First-principles data

PBEsol+D3(BJ) run on Na3LaCl6 (R-3), (11-20) surface plane, 10.5 Å film finished: ionization potential = 6.59 eV
PBEsol+SOC run on NaBa3Ta2O9 (P-3m1), neutral barium-site vacancy (site 1 of 2), 30-atom cell (remark: doubtful: a reported test of magnetic order or of stability may not show what is said of it) finished: density of states within about 0.4 eV of the Fermi level = 0.603 states/eV per atom
r2SCAN meta-GGA run on Ti8TaW27 (P3m1) finished: density of states within about 0.4 eV of the Fermi level = 0.714 states/eV per atom
r2SCAN meta-GGA run on La6In2Sb (P-62m), (10-10) surface plane, 22.6 Å film finished: surface energy = 0.90 J/m²
DFT (PBEsol) run on InAl2B2As5 (P1), neutral B vacancy (site 2 of 2), 30-atom cell, from the pure elements finished: defect formation energy = 0.33 eV
HSE06 hybrid DFT run on CaYPt2 (P4/mmm), neutral platinum on the yttrium site, 32-atom cell finished: density of states within about 0.4 eV of the Fermi level = 0.315 states/eV per atom
QSGW run on cubic CaSiO3 perovskite (Pm-3m), Ba substituting for Ca, 1 in 8 finished: calculated widest gap near the Fermi level = 7.201 eV, calculated gap between filled and empty levels = 7.201 eV
HISS+SOC run on BaIr2As2 (I4/mmm), (100) surface plane, 6.1 Å film finished: work function = 4.02 eV
optB88-vdW run on RuCu5 (C2/m), (100) surface plane, 7.7 Å film finished: density of states within about 0.2 eV of the Fermi level = 0.536 states/eV per atom
DFT (PBEsol) run on TiNiSi-type MnNiGe, (010) surface plane, 7.3 Å film finished: net moment = 1.06 μB per atom
r2SCAN meta-GGA run on Sc4Au2CuGa (R-3m) finished: density of states within about 0.2 eV of the Fermi level = 0.608 states/eV per atom
r2SCAN meta-GGA run on potassium manganese chloride (P2_1/m) (remark: not the ground state) finished: largest spin moment on one atom = 4.441 μB [lab value: KMnCl3 (α, Pnma): ordered moment = 4.6 μB (for Mn)]
vdW-DF2 run on Zr4NbZn5 (P4/mmm), neutral zinc-site vacancy (site 3 of 3), 40-atom cell finished: density of states within about 0.4 eV of the Fermi level = 0.737 states/eV per atom
r2SCAN meta-GGA run on TaW5Mo4 (P4/mmm), (110) surface plane, 4.5 Å film finished: work function = 4.60 eV
WC run on Zn6Cd2SeTe7 (Pmm2) (remark: doubtful: it includes the strain energy of another functional's geometry) finished: energy of formation = -0.40 eV per atom
r2SCAN meta-GGA run on InGa4AsSb4 (R3m) finished: density of states within about 0.4 eV of the Fermi level = 0.044 states/eV per atom